{"formula": "amorphous In-Zn oxide (In:Zn = 2:1)", "case": "O atom (bonded to 1 In and 3 Zn; 3.47 Å from the defect) at interstitial H (charge -1; as a hydroxyl; nearest metals Zn at 2.2 Å, In at 2.6 Å, Zn at 2.9 Å, In at 3.1 Å and In at 3.1 Å)", "xc": "r2SCAN", "remark": "not checked against measurements; a learned potential made the glass; the structure isn't a minimum in HSE06; it may ionize in a larger cell; metals trap two of the electrons, and in HSE06 such forms are almost never as stable as charge +1; includes a lasting rearrangement of the glass; without the cell's charged background, about 0.2 eV higher per unit of positive charge; with the core hole its sign may differ", "O 1s binding energy shift in the initial-state approximation, relative to the O mean in the pristine film [eV]": -0.35, "O 1s binding energy shift without final-state effects, relative to the same atom in the absence of the defect [eV]": 0.10}
{"formula": "non-crystalline In-Ga oxide of metal composition In:Ga = 3:1", "case": "O atom (bonded to 3 In; 2.77 Å from the defect) at an O vacancy holding one H (charge +1; as H on metal; the missing O was bonded to 1 In and 2 Ga; nearest metals Ga at 1.8 Å, Ga at 2.2 Å, In at 2.3 Å, In at 3.2 Å and Ga at 3.2 Å)", "xc": "r2SCAN", "remark": "not checked against measurements; a learned potential made the glass; without the cell's charged background, about 0.2 eV higher per unit of positive charge; with the core hole its sign may differ", "O 1s binding energy shift in the initial-state approximation, relative to the O mean in the pristine film [eV]": -0.58, "O 1s binding energy shift without final-state effects, relative to the same atom in the absence of the defect [eV]": 0.11}
{"formula": "amorphous InGaZnO4 of low density (5.24 g/cm³)", "case": "O atom (bonded to 1 In and 2 Zn; to 2 In and 2 Zn without the defect; 3.13 Å from the defect) at an O vacancy holding two H (charge 0; as two H on metals; the missing O was bonded to 1 In, 1 Ga and 1 Zn; nearest metals Ga at 1.7 Å, Zn at 1.8 Å, In at 2.7 Å, Zn at 2.8 Å and In at 3.5 Å)", "xc": "r2SCAN", "remark": "not checked against measurements; a learned potential made the glass; with the core hole its sign may differ", "O 1s binding energy shift in the initial-state approximation, relative to the O mean in the pristine film [eV]": -0.40, "O 1s binding energy shift without final-state effects, relative to the same atom in the absence of the defect [eV]": -0.07}
{"formula": "a-In–Ga–Zn–O with cation ratio In:Ga:Zn = 2:1:1", "case": "O atom (neighbours In at 2.05 Å (which has 5 O), In at 2.15 Å (5 O), Zn at 2.20 Å (4 O), In at 2.23 Å (6 O); 2.61 Å from the defect) at interstitial H (charge -1; as H on metal; nearest metals Zn at 1.7 Å, In at 1.9 Å, In at 2.6 Å, Zn at 2.7 Å and In at 3.0 Å)", "xc": "r2SCAN", "remark": "not checked against measurements; a learned potential made the glass; usually not the lowest form at this charge; without the cell's charged background, about 0.2 eV higher per unit of positive charge; with the core hole its sign may differ", "O 1s binding energy shift in the initial-state approximation, relative to the O mean in the pristine film [eV]": -0.45, "O 1s binding energy shift without final-state effects, relative to the same atom in the absence of the defect [eV]": -0.53}
{"formula": "a-In–Ga–Zn–O with cation ratio In:Ga:Zn = 1:4:1", "case": "O atom (bonded to 1 In and 2 Ga; 3.92 Å from the defect) at an O vacancy (charge +2; the missing O was bonded to 3 Ga; nearest metals Ga at 2.0 Å, Ga at 2.1 Å, Ga at 2.2 Å, Ga at 2.9 Å and Ga at 3.5 Å)", "xc": "r2SCAN", "remark": "not checked against measurements; a learned potential made the glass; includes a lasting rearrangement of the glass; without the cell's charged background, about 0.2 eV higher per unit of positive charge; with the core hole its sign may differ", "O 1s binding energy shift in the initial-state approximation, relative to the O mean in the pristine film [eV]": 0.66, "O 1s binding energy shift without final-state effects, relative to the same atom in the absence of the defect [eV]": 0.82}
{"formula": "a-In–Ga–Zn–O with cation ratio In:Ga:Zn = 1:1:2", "case": "O atom (bonded to 1 In, 1 Ga and 1 Zn; 2.69 Å from the defect) at interstitial H (charge +1; as a hydroxyl; nearest metals Zn at 2.3 Å, Zn at 2.5 Å, Ga at 2.5 Å, In at 2.9 Å and Ga at 3.0 Å)", "xc": "r2SCAN", "remark": "not checked against measurements; a learned potential made the glass; without the cell's charged background, about 0.2 eV higher per unit of positive charge; with the core hole its sign may differ", "O 1s binding energy shift in the initial-state approximation, relative to the O mean in the pristine film [eV]": -0.11, "O 1s binding energy shift without final-state effects, relative to the same atom in the absence of the defect [eV]": 0.15}
{"formula": "amorphous In-Ga-Zn oxide (In:Ga:Zn = 2:3:1)", "case": "O atom (bonded to 2 Ga and 1 Zn; to 2 Ga and 2 Zn without the defect; 2.46 Å from the defect) at an O vacancy holding one H (charge +1; as H on metal; the missing O was bonded to 1 In, 2 Ga and 1 Zn; nearest metals Ga at 2.0 Å, Ga at 2.2 Å, Zn at 2.2 Å, In at 2.6 Å and Ga at 2.9 Å)", "xc": "r2SCAN", "remark": "not checked against measurements; a learned potential made the glass; includes a lasting rearrangement of the glass; without the cell's charged background, about 0.2 eV higher per unit of positive charge; with the core hole its sign may differ", "O 1s binding energy shift in the initial-state approximation, relative to the O mean in the pristine film [eV]": 0.23, "O 1s binding energy shift without final-state effects, relative to the same atom in the absence of the defect [eV]": -0.49}
{"formula": "a-In–Ga–Zn–O with cation ratio In:Ga:Zn = 1:3:2", "case": "O atom (bonded to 1 In and 2 Ga; 3.95 Å from the defect) at an O vacancy (charge 0; the missing O was bonded to 1 In, 1 Ga and 1 Zn; nearest metals Ga at 1.4 Å, Zn at 1.6 Å, In at 2.4 Å, Ga at 3.1 Å and In at 3.4 Å)", "xc": "r2SCAN", "remark": "not checked against measurements; a learned potential made the glass; with the core hole its sign may differ", "O 1s binding energy shift in the initial-state approximation, relative to the O mean in the pristine film [eV]": -0.38, "O 1s binding energy shift without final-state effects, relative to the same atom in the absence of the defect [eV]": -0.05}
{"formula": "non-crystalline In-Ga oxide of metal composition In:Ga = 1:1", "case": "O atom (bonded to 3 In and 1 Ga; 3.33 Å from the defect) at an O vacancy holding one H (charge -1; as H on metal; the missing O was bonded to 3 In and 1 Ga; nearest metals Ga at 1.7 Å, In at 1.8 Å, In at 2.5 Å, Ga at 3.6 Å and Ga at 3.7 Å)", "xc": "r2SCAN", "remark": "not checked against measurements; a learned potential made the glass; metals trap two of the electrons, and in HSE06 such forms are almost never as stable as charge +1; without the cell's charged background, about 0.2 eV higher per unit of positive charge; with the core hole its sign may differ", "O 1s binding energy shift in the initial-state approximation, relative to the O mean in the pristine film [eV]": 0.59, "O 1s binding energy shift without final-state effects, relative to the same atom in the absence of the defect [eV]": 0.11}
{"formula": "a-In–Ga–Zn–O with cation ratio In:Ga:Zn = 5:1:3", "case": "O atom (bonded to 1 In, 1 Ga and 2 Zn; 3.58 Å from the defect) at an O vacancy (charge 0; the missing O was bonded to 1 Ga and 2 Zn; nearest metals Ga at 1.6 Å, Zn at 1.7 Å, Zn at 1.8 Å, In at 3.0 Å and Ga at 3.4 Å)", "xc": "r2SCAN", "remark": "not checked against measurements; a learned potential made the glass; with the core hole its sign may differ", "O 1s binding energy shift in the initial-state approximation, relative to the O mean in the pristine film [eV]": 0.39, "O 1s binding energy shift without final-state effects, relative to the same atom in the absence of the defect [eV]": -0.02}
{"formula": "non-crystalline In-Zn oxide of metal composition In:Zn = 1:1", "case": "O atom (bonded to 3 In and 1 Zn; 3.10 Å from the defect) at interstitial H (charge +1; as a hydroxyl; nearest metals Zn at 2.2 Å, Zn at 2.4 Å, Zn at 2.5 Å, In at 2.6 Å and In at 2.7 Å)", "xc": "r2SCAN", "remark": "not checked against measurements; a learned potential made the glass; includes a lasting rearrangement of the glass; without the cell's charged background, about 0.2 eV higher per unit of positive charge; with the core hole its sign may differ", "O 1s binding energy shift in the initial-state approximation, relative to the O mean in the pristine film [eV]": -0.02, "O 1s binding energy shift without final-state effects, relative to the same atom in the absence of the defect [eV]": 0.11}
{"formula": "a-Ga2O3", "case": "O atom (bonded to 3 Ga; 3.70 Å from the defect) at an O vacancy holding two H (charge +2; as one H on metal and a hydroxyl; the missing O was bonded to 3 Ga; nearest metals Ga at 1.8 Å, Ga at 1.9 Å, Ga at 2.4 Å, Ga at 3.1 Å and Ga at 3.5 Å)", "xc": "r2SCAN", "remark": "not checked against measurements; a learned potential made the glass; without the cell's charged background, about 0.2 eV higher per unit of positive charge; with the core hole its sign may differ", "O 1s binding energy shift in the initial-state approximation, relative to the O mean in the pristine film [eV]": -0.26, "O 1s binding energy shift without final-state effects, relative to the same atom in the absence of the defect [eV]": -0.04}
{"formula": "non-crystalline Ga-Zn oxide of metal composition Ga:Zn = 1:1", "case": "O atom (bonded to 2 Ga and 2 Zn; 3.54 Å from the defect) at interstitial H (charge +1; as a hydroxyl; nearest metals Ga at 2.4 Å, Ga at 2.5 Å, Ga at 2.5 Å, Zn at 2.6 Å and Zn at 2.7 Å)", "xc": "r2SCAN", "remark": "not checked against measurements; a learned potential made the glass; without the cell's charged background, about 0.2 eV higher per unit of positive charge; with the core hole its sign may differ", "O 1s binding energy shift in the initial-state approximation, relative to the O mean in the pristine film [eV]": 0.36, "O 1s binding energy shift without final-state effects, relative to the same atom in the absence of the defect [eV]": 0.21}
{"formula": "a-In–Ga–Zn–O with cation ratio In:Ga:Zn = 4:2:3", "case": "O atom (bonded to 2 In, 1 Ga and 1 Zn; 3.30 Å from the defect) at an O vacancy holding two H (charge +2; as one H on metal and a hydroxyl; the missing O was bonded to 4 In; nearest metals In at 2.1 Å, In at 2.3 Å, In at 2.6 Å, In at 2.6 Å and In at 3.3 Å)", "xc": "r2SCAN", "remark": "not checked against measurements; a learned potential made the glass; without the cell's charged background, about 0.2 eV higher per unit of positive charge; with the core hole its sign may differ", "O 1s binding energy shift in the initial-state approximation, relative to the O mean in the pristine film [eV]": 0.35, "O 1s binding energy shift without final-state effects, relative to the same atom in the absence of the defect [eV]": -0.05}
{"formula": "amorphous In-Ga-Zn oxide (In:Ga:Zn = 3:1:1)", "case": "O atom (bonded to 2 In and 1 Ga; 2.43 Å from the defect) at interstitial H (charge -1; as H on metal; nearest metals Zn at 1.6 Å, Zn at 1.7 Å, In at 2.6 Å, In at 2.7 Å and In at 3.5 Å)", "xc": "r2SCAN", "remark": "not checked against measurements; a learned potential made the glass; usually not the lowest form at this charge; includes a lasting rearrangement of the glass; without the cell's charged background, about 0.2 eV higher per unit of positive charge; with the core hole its sign may differ", "O 1s binding energy shift in the initial-state approximation, relative to the O mean in the pristine film [eV]": -0.05, "O 1s binding energy shift without final-state effects, relative to the same atom in the absence of the defect [eV]": -0.01}
{"formula": "a-In2O3", "case": "O atom (bonded to 3 In; 2.29 Å from the defect) at interstitial H (charge +1; as a hydroxyl; nearest metals In at 2.5 Å, In at 2.6 Å, In at 2.7 Å, In at 2.8 Å and In at 3.0 Å)", "xc": "r2SCAN", "remark": "not checked against measurements; a learned potential made the glass; without the cell's charged background, about 0.2 eV higher per unit of positive charge; with the core hole its sign may differ", "O 1s binding energy shift in the initial-state approximation, relative to the O mean in the pristine film [eV]": -0.26, "O 1s binding energy shift without final-state effects, relative to the same atom in the absence of the defect [eV]": -0.15}
{"formula": "a-In–Ga–Zn–O with cation ratio In:Ga:Zn = 1:2:1", "case": "O atom (bonded to 1 In, 2 Ga and 1 Zn; 3.80 Å from the defect) at an O vacancy (charge 0; the missing O was bonded to 1 In, 1 Ga and 1 Zn; nearest metals Ga at 1.6 Å, Zn at 1.8 Å, In at 2.0 Å, Zn at 3.4 Å and Ga at 3.5 Å)", "xc": "r2SCAN", "remark": "not checked against measurements; a learned potential made the glass; with the core hole its sign may differ", "O 1s binding energy shift in the initial-state approximation, relative to the O mean in the pristine film [eV]": -0.19, "O 1s binding energy shift without final-state effects, relative to the same atom in the absence of the defect [eV]": -0.10}
{"formula": "a-In–Ga–Zn–O with cation ratio In:Ga:Zn = 1:1:4", "case": "O atom (bonded to 1 In, 1 Ga and 1 Zn; to 1 In and 3 Zn without the defect; 2.09 Å from the defect) at an O vacancy (charge +2; the missing O was bonded to 1 Ga and 3 Zn; nearest metals Zn at 1.8 Å, Zn at 2.3 Å, Zn at 2.3 Å, Ga at 2.3 Å and Ga at 3.2 Å)", "xc": "r2SCAN", "remark": "not checked against measurements; a learned potential made the glass; includes a lasting rearrangement of the glass; without the cell's charged background, about 0.2 eV higher per unit of positive charge; with the core hole its sign may differ", "O 1s binding energy shift in the initial-state approximation, relative to the O mean in the pristine film [eV]": -0.28, "O 1s binding energy shift without final-state effects, relative to the same atom in the absence of the defect [eV]": 0.56}
{"formula": "a-In–Ga–Zn–O with cation ratio In:Ga:Zn = 2:1:2", "case": "O atom (bonded to 1 In, 1 Ga and 1 Zn; 1.82 Å from the defect) at interstitial H (charge +1; as a hydroxyl; nearest metals In at 2.5 Å, Zn at 2.7 Å, In at 2.8 Å, Ga at 2.9 Å and In at 3.1 Å)", "xc": "r2SCAN", "remark": "not checked against measurements; a learned potential made the glass; without the cell's charged background, about 0.2 eV higher per unit of positive charge; with the core hole its sign may differ", "O 1s binding energy shift in the initial-state approximation, relative to the O mean in the pristine film [eV]": 0.60, "O 1s binding energy shift without final-state effects, relative to the same atom in the absence of the defect [eV]": 0.20}
{"formula": "a-In–Ga–Zn–O with cation ratio In:Ga:Zn = 3:1:2", "case": "O atom (neighbours In at 2.09 Å (which has 5 O), In at 2.16 Å (6 O), In at 2.19 Å (6 O); 3.59 Å from the defect) at an O vacancy (charge +2; the missing O was bonded to 2 In and 1 Ga; nearest metals Ga at 2.4 Å, In at 2.6 Å, Ga at 3.2 Å, In at 3.3 Å and Zn at 3.4 Å)", "xc": "r2SCAN", "remark": "not checked against measurements; a learned potential made the glass; without the cell's charged background, about 0.2 eV higher per unit of positive charge; with the core hole its sign may differ", "O 1s binding energy shift in the initial-state approximation, relative to the O mean in the pristine film [eV]": 0.01, "O 1s binding energy shift without final-state effects, relative to the same atom in the absence of the defect [eV]": 0.47}
{"formula": "non-crystalline In-Zn oxide of metal composition In:Zn = 1:3", "case": "O atom (bonded to 1 In and 3 Zn; 3.59 Å from the defect) at an O vacancy (charge 0; the missing O was bonded to 1 In and 3 Zn; nearest metals Zn at 1.7 Å, Zn at 1.9 Å, In at 2.2 Å, Zn at 2.4 Å and Zn at 3.1 Å)", "xc": "r2SCAN", "remark": "not checked against measurements; a learned potential made the glass; it may ionize in a larger cell; with the core hole its sign may differ", "O 1s binding energy shift in the initial-state approximation, relative to the O mean in the pristine film [eV]": -0.05, "O 1s binding energy shift without final-state effects, relative to the same atom in the absence of the defect [eV]": -0.09}
{"formula": "non-crystalline In-Zn oxide of metal composition In:Zn = 5:1", "case": "O atom (bonded to 3 In and 1 Zn; to 2 In and 1 Zn without the defect; 3.54 Å from the defect) at an O vacancy (charge +2; the missing O was bonded to 4 In; nearest metals In at 2.3 Å, In at 2.5 Å, In at 2.6 Å, In at 2.7 Å and Zn at 3.2 Å)", "xc": "r2SCAN", "remark": "not checked against measurements; a learned potential made the glass; without the cell's charged background, about 0.2 eV higher per unit of positive charge; with the core hole its sign may differ", "O 1s binding energy shift in the initial-state approximation, relative to the O mean in the pristine film [eV]": 0.02, "O 1s binding energy shift without final-state effects, relative to the same atom in the absence of the defect [eV]": 0.22}
{"formula": "amorphous In-Ga oxide (In:Ga = 1:5)", "case": "O atom (bonded to 2 In and 2 Ga; 2.69 Å from the defect) at interstitial H (charge -1; as H on metal; nearest metals Ga at 1.7 Å, In at 2.3 Å, Ga at 2.5 Å, In at 2.8 Å and In at 3.1 Å)", "xc": "r2SCAN", "remark": "not checked against measurements; a learned potential made the glass; usually not the lowest form at this charge; without the cell's charged background, about 0.2 eV higher per unit of positive charge; with the core hole its sign may differ", "O 1s binding energy shift in the initial-state approximation, relative to the O mean in the pristine film [eV]": -0.15, "O 1s binding energy shift without final-state effects, relative to the same atom in the absence of the defect [eV]": -0.33}
{"formula": "amorphous In-Ga-Zn oxide (In:Ga:Zn = 10:1:1)", "case": "O atom (bonded to 2 In and 1 Ga; 3.97 Å from the defect) at interstitial H (charge -1; as a hydroxyl; nearest metals In at 2.6 Å, In at 2.6 Å, In at 2.6 Å, In at 2.7 Å and In at 3.4 Å)", "xc": "r2SCAN", "remark": "not checked against measurements; a learned potential made the glass; it may ionize in a larger cell; metals trap two of the electrons, and in HSE06 such forms are almost never as stable as charge +1; without the cell's charged background, about 0.2 eV higher per unit of positive charge; with the core hole its sign may differ", "O 1s binding energy shift in the initial-state approximation, relative to the O mean in the pristine film [eV]": -0.03, "O 1s binding energy shift without final-state effects, relative to the same atom in the absence of the defect [eV]": -0.01}